Simulation summary

CoBiS (space group Pmn21); HSEsol; bulk modulus B0: 118 GPa
Mg6Se2TeS3 (space group #1); PBEsol+D3(BJ); conduction-band effective mass: 0.21 m₀
AlPtZr (space group #194); HSE06; cell volume per atom: 17.1 Å^3/atom
L10 PtCo, ε_[110] = -1.2%, uniaxial; PBEsol+DMFT; calculated VBM–CBM gap: 0.00 eV; vs experimental value: unstrained PtCo (phase not stated): band gap 0 eV (metallic, no gap)
KCsH2O2 (space group #1); r²SCAN+D3(BJ) (remark: doubtful: it includes the strain energy of another functional's geometry); mixing enthalpy with respect to Cmc21 KHO and Cmc21 CsHO: 30.88 meV per atom
MgCd4S2Te3 (space group R3m); r2SCAN; direction-averaged hole mass mh (harmonic mean): 0.297 m₀
NiGe2 (space group #58); SevenNet-0 (machine-learned potential); modulus of rigidity (Hill average): 22.08 GPa; modulus of elasticity (Hill average): 62.21 GPa; ω_max(Γ) of the simulation cell: 260.5 1/cm; νH: 0.409; vL (polycrystal): 4.508 km s⁻¹; polycrystalline transverse sound velocity: 1.770 km s⁻¹
CdIn2SiO6 (space group R3), +2.25% biaxial strain in the (0001) plane; r²SCAN+D4; cell volume per atom: 11.6 Å^3/atom
ordered Sn0.5Si0.125Ge0.375 (space group #8), ε_[001] = +0.5%, uniaxial; r2SCAN; cell volume per atom: 28.4 Å^3/atom
Co4Rh (space group #87); HSE06; electronic DOS in a window of about ±0.4 eV centered on the Fermi energy: 0.461 states/eV per atom; spin polarisation near the Fermi level: -47.44 %; largest on-site spin moment: 2.086 Bohr magnetons
AlB2P2As (space group #119), -1% biaxial strain parallel to (001); PBEsol on HSE06 bands+SOC (remark: doubtful); orientation-averaged electron mobility at 300 K: 621.1 cm²/(V s); electron mobility at 300 K averaged over directions in the strained plane: 521.4 cm²/(V s); hole mobility at 300 K averaged over x, y and z: 1063 cm²/(V s); average hole drift mobility in the plane of strain at 300 K: 1087 cm²/(V s); hole drift mobility perpendicular to the plane of strain (T = 300 K): 1016 cm²/(V s)
Zr5Ni3 (space group P4/mmm); r2SCAN; second-order elastic constant C33: 163.5 GPa; second-order elastic constant C44: 42.53 GPa; νH: 0.356; vL (polycrystal): 4.970 km s⁻¹; polycrystalline transverse sound velocity: 2.349 km s⁻¹; Debye temperature from elastic wave velocities: 300.0 K
PdPt (space group #187); rev-vdW-DF2; calculated VBM–CBM gap: 0.00 eV
GaZn2Ca3 (space group #123), +1% biaxial strain parallel to (100); WC; cell volume per atom: 23.7 Å^3/atom
GaZn2Pd4Mg (space group #123); MACE-MPA-0 (machine-learned potential); modulus of rigidity (Hill average): 33.56 GPa; modulus of elasticity (Hill average): 91.44 GPa; second-order elastic constant C11: 165.7 GPa; second-order elastic constant C12: 70.40 GPa; second-order elastic constant C13: 105.3 GPa; second-order elastic constant C33: 111.6 GPa
MoTiRu2Si4 (space group #6); r2SCAN; cell volume per atom: 13.7 Å^3/atom